{"formula": "Ru(acac)2(CO)2 adsorbed on Al-terminated RuAl(100) precovered with 1.9 CH3CH(CH2)CH3 per nm²", "case": "1.61 nm² cell, acac: acetylacetonate", "xc": "RPBE//rev-vdW-DF2", "remark": "the same calculation in rev-vdW-DF2 missed its lab check on clean surfaces", "E_ads (negative if bound) [eV]": -0.95, "shift in adsorption energy vs. the clean surface (positive if weaker) [eV]": 1.24}
{"formula": "HfCp(NMe2)3 adsorbed on GaN(0001), with NH2 on three in four of the top Ga atoms and NH3 on the rest", "case": "molecularly adsorbed at 0.95 per nm²", "xc": "HSE06-D3//r2SCAN+rVV10", "remark": "not checked against measurements; the slab has an unscreened polarization field", "adsorption energy E_ads (negative = exothermic) [eV]": -0.82}
{"formula": "adsorbed AlI3 on Me-amd-precovered (3.0 nm⁻²) Al/Ni-terminated NiAl(110)", "case": "1.64 nm² cell, Me-amd: N,N'-dimethylacetamidinate", "xc": "r2SCAN+rVV10//rev-vdW-DF2", "remark": "the same calculation in rev-vdW-DF2 missed its lab check on clean surfaces; a pose with a barely broken bond is lower; an adsorbed state may be short-lived; it may split as it lands", "E_ads (negative if bound) [eV]": -0.60}
{"formula": "N2 adsorbed on bare wurtzite-phase ZnO(10-10)", "case": "molecularly adsorbed at 0.75 per nm²", "xc": "ωB97M-V//r2SCAN+rVV10", "adsorption energy E_ads (negative = exothermic) [eV]": -0.28}
{"formula": "AlEt3 adsorbed on bare In0.5Ga0.5As(110)", "case": "molecularly adsorbed at 0.69 per nm²", "xc": "HSE06-D3//r2SCAN+rVV10", "remark": "the same calculation in r2SCAN+rVV10 missed its lab check; the alloy is an ordered stand-in; counts from the monomer, though the vapour can be largely dimers", "adsorption energy E_ads (negative = exothermic) [eV]": -1.80}
{"formula": "adsorbed N2O on Mo(110) with preadsorbed CH2CHCH2 at 2.7 per nm²", "case": "A = 1.12 nm²", "xc": "RPBE//rev-vdW-DF2", "remark": "the same calculation in rev-vdW-DF2 missed its lab check on clean surfaces; an adsorbed state may be short-lived; it may split as it lands", "E_ads (negative if bound) [eV]": -1.97}
{"formula": "Al(N(CH3)2)3 adsorbed on Al-terminated θ-CuAl2(001) precovered with 3.3 (Cp) per nm²", "case": "A = 1.83 nm²", "xc": "RPBE//rev-vdW-DF2", "remark": "the same calculation in rev-vdW-DF2 missed its lab check on clean surfaces", "E_ads (negative if bound) [eV]": 0.54}
{"formula": "Me2NH/Ag(111) (clean surface)", "case": "molecularly adsorbed at 0.87 per nm²", "xc": "rev-vdW-DF2", "remark": "the same calculation in r2SCAN+rVV10 missed its lab check", "adsorption energy E_ads (negative = exothermic) [eV]": -0.70}
{"formula": "HBr on Si-terminated tetragonal WSi2(112) in the presence of preadsorbed bromine (6.4 × 10¹⁴ atoms/cm²)", "case": "A = 1.24 nm²", "xc": "optB88-vdW//rev-vdW-DF2", "remark": "the same calculation in rev-vdW-DF2 missed its lab check on clean surfaces; the surface itself rearranges; the layer has a lower arrangement that the search missed", "E_ads (negative if bound) [eV]": -0.28, "shift in adsorption energy vs. the clean surface (positive if weaker) [eV]": 0.06}
{"formula": "SiH3CH3 on Si-terminated hexagonal MoSi2(10-11)", "xc": "rev-vdW-DF2", "remark": "this method missed its lab check", "E_ads (negative if bound) [eV]": -0.33, "ΔEf (vs. CH4(g), SiH4(g), H2(g)) [eV]": -0.09}
{"formula": "hexafluoroacetylacetone (enol) adsorbed on bare hexagonal La2O3(0001)", "case": "coverage 0.83 per nm², intact", "xc": "RPBE-D3//r2SCAN+rVV10", "remark": "not checked against measurements", "adsorption energy E_ads (negative = exothermic) [eV]": -1.31}
{"formula": "aniline adsorbed on bare WC(0001), ending in W", "case": "coverage 1.14 per nm², intact", "xc": "rev-vdW-DF2", "remark": "the same calculation in r2SCAN+rVV10 missed its lab check", "adsorption energy E_ads (negative = exothermic) [eV]": -3.16}
{"formula": "adsorbed NH3 on Rh(111) with preadsorbed PF3 at 3.0 per nm²", "case": "A = 1.01 nm²", "xc": "rev-vdW-DF2", "remark": "this method missed its lab check on clean surfaces", "E_ads (negative if bound) [eV]": -1.27, "shift in adsorption energy vs. the clean surface (positive if weaker) [eV]": -0.14}
{"formula": "SiH(NMe2)3 adsorbed on bare InP(110)", "case": "molecularly adsorbed at 0.68 per nm²", "xc": "ωB97M-V//r2SCAN+rVV10", "remark": "the same calculation in r2SCAN+rVV10 missed its lab check", "adsorption energy E_ads (negative = exothermic) [eV]": -1.29}
{"formula": "chlorotrimethylsilane on the clean Ru(10-10) surface", "case": "molecularly adsorbed at 1.09 per nm²", "xc": "vdW-DF2", "remark": "the same calculation in r2SCAN+rVV10 missed its lab check; at best metastable, as a reacted form is lower in r2SCAN+rVV10", "adsorption energy E_ads (negative = exothermic) [eV]": -0.65}
{"formula": "H2 adsorbed on Si-terminated PtSi(011) (axes b < a < c) precovered with 5.1 H per nm²", "case": "1.58 nm² cell", "xc": "r2SCAN+rVV10//rev-vdW-DF2", "remark": "the same calculation in rev-vdW-DF2 missed its lab check on clean surfaces", "E_ads (negative if bound) [eV]": -0.06}
{"formula": "WCl5 on the unhydroxylated, clean rutile TiO2(110) slab", "case": "molecularly adsorbed at 0.87 per nm²", "xc": "r2SCAN+rVV10", "remark": "not checked against measurements; the gap nearly closes, so it's sensitive to the cell and method; depends on the slab's thickness; at best metastable, as a reacted form is lower in r2SCAN+rVV10", "adsorption energy E_ads (negative = exothermic) [eV]": -1.31}
{"formula": "iPr-dad adsorbed on Ni/Si-terminated NiSi(010) (axes b < a < c)", "case": "iPr-dad: 1,4-diisopropyl-1,4-diazabutadiene", "xc": "optB88-vdW//rev-vdW-DF2", "remark": "the same calculation in rev-vdW-DF2 missed its lab check", "E_ads (negative if bound) [eV]": -3.33, "ΔEf (vs. CH4(g), NH3(g), H2(g)) [eV]": 4.86}
{"formula": "HfCp(NMe2)3 adsorbed on bare monoclinic HfO2(001)", "case": "coverage 0.95 per nm², intact", "xc": "r2SCAN+rVV10", "remark": "not checked against measurements; partly dissociated, with a bond stretched by over 18%; the surface is metastable, as it has a lower form; a bond of the surface opens", "adsorption energy E_ads (negative = exothermic) [eV]": -4.12}
{"formula": "Sn(NMe2)4 adsorbed on Ge(100)-(2×1), with one H on each dimer atom", "case": "coverage 0.78 per nm², intact", "xc": "r2SCAN+rVV10", "remark": "not checked against measurements; at best metastable, as a reacted form is lower in r2SCAN+rVV10", "adsorption energy E_ads (negative = exothermic) [eV]": -0.72}
{"formula": "Co(iPr-amd)2 adsorbed on Co/Si-terminated CoSi(100) precovered with 1.9 N(CH3)2 per nm²", "case": "1.56 nm² cell, iPr-amd: N,N'-diisopropylacetamidinate", "xc": "rev-vdW-DF2", "remark": "this method missed its lab check on clean surfaces; close to its periodic image, so may depend on the cell's size", "E_ads (negative if bound) [eV]": -2.82, "shift in adsorption energy vs. the clean surface (positive if weaker) [eV]": 1.53}
{"formula": "Al(CH3)2Cl on Al-terminated Al3Ta(110) with a preadsorbed CH3O density of 8.6 × 10¹⁴ cm⁻²", "case": "A = 1.4 nm²", "xc": "optB88-vdW//rev-vdW-DF2", "remark": "the same calculation in rev-vdW-DF2 missed its lab check on clean surfaces; an adsorbed state may be short-lived; the layer has a lower arrangement that the search missed", "E_ads (negative if bound) [eV]": -0.63}
{"formula": "SiH2Cl2 adsorbed on Br-terminated Si(100)-(2×1) with one Br per dimer atom", "case": "molecularly adsorbed at 0.85 per nm²", "xc": "RPBE-D3//r2SCAN+rVV10", "remark": "not checked against measurements", "adsorption energy E_ads (negative = exothermic) [eV]": -0.26}
{"formula": "adsorbed I atom on the Si-terminated CoSi2(111) surface precovered with 1.8 PF3/nm²", "case": "A = 1.12 nm²", "xc": "optB88-vdW//rev-vdW-DF2", "remark": "the same calculation in rev-vdW-DF2 missed its lab check on clean surfaces", "E_ads (negative if bound) [eV]": -2.38, "shift in adsorption energy vs. the clean surface (positive if weaker) [eV]": 0.08}
{"formula": "CH3 adsorbed on Al-terminated γ-TiAl(110) precovered with 17.5 F per nm²", "case": "A = 1.37 nm²", "xc": "optB88-vdW//rev-vdW-DF2", "remark": "the same calculation in rev-vdW-DF2 missed its lab check on clean surfaces; the surface itself rearranges; the layer rearranges into a lower form than its reference; the layer has a lower arrangement that the search missed; the search may have missed a lower arrangement of the layer; may include a further rebuilding of the surface", "E_ads (negative if bound) [eV]": -2.67, "shift in adsorption energy vs. the clean surface (positive if weaker) [eV]": -0.78}
{"formula": "RuCp2 adsorbed on bare Re(0001)", "case": "coverage 0.95 per nm², intact", "xc": "vdW-DF2", "remark": "the same calculation in r2SCAN+rVV10 missed its lab check; partly dissociated, with a bond stretched by over 18%; at best metastable, as a reacted form is lower in r2SCAN+rVV10", "adsorption energy E_ads (negative = exothermic) [eV]": -0.88}
{"formula": "SiCl4 adsorbed on Si-terminated Mo3Si(110) precovered with 4.4 Cl per nm²", "case": "1.35 nm² cell", "xc": "rev-vdW-DF2", "remark": "this method missed its lab check on clean surfaces", "E_ads (negative if bound) [eV]": -0.51}
{"formula": "O3 adsorbed at the bare (001) face of monoclinic WO3", "case": "molecularly adsorbed at 0.92 per nm²", "xc": "ωB97M-V//r2SCAN+rVV10", "adsorption energy E_ads (negative = exothermic) [eV]": -0.56}
{"formula": "HfCp(NMe2)3 adsorbed on α-cristobalite SiO2(101) with 4.9 F per nm²", "case": "molecularly adsorbed at 0.61 per nm²", "xc": "ωB97M-V//r2SCAN+rVV10", "remark": "not checked against measurements", "adsorption energy E_ads (negative = exothermic) [eV]": -0.69}
{"formula": "acetic acid adsorbed on GaAs(100)-(2×2), ending in As dimers with one H each", "case": "molecularly adsorbed at 0.78 per nm²", "xc": "RPBE-D3//r2SCAN+rVV10", "remark": "not checked against measurements", "adsorption energy E_ads (negative = exothermic) [eV]": -0.47}
{"formula": "NO adsorbed on the (111) surface of Ir precovered with 2.5 Me-amd per nm²", "case": "1.61 nm² cell, Me-amd: N,N'-dimethylacetamidinate", "xc": "rev-vdW-DF2", "remark": "this method missed its lab check on clean surfaces", "E_ads (negative if bound) [eV]": -2.49}
{"formula": "SiH3N(CH3)2 adsorbed on Ru/Si-terminated CsCl-type RuSi(110) precovered with 2.1 tmm per nm²", "case": "0.97 nm² cell, tmm: trimethylenemethane", "xc": "rev-vdW-DF2", "remark": "this method missed its lab check on clean surfaces; an adsorbed state may be short-lived; it may split as it lands", "E_ads (negative if bound) [eV]": -1.85, "shift in adsorption energy vs. the clean surface (positive if weaker) [eV]": 0.26}